First-principles data

Task: estimate the r2SCAN meta-GGA result for ordered In₀.₇₅Ga₀.₂₅P₀.₅As₀.₅ (Cm) (uniaxial strain ε = +1% along [010]).
Answer: strain-induced change in total energy 0.717 meV per atom and σ (uniaxial, tension positive) 0.916 GPa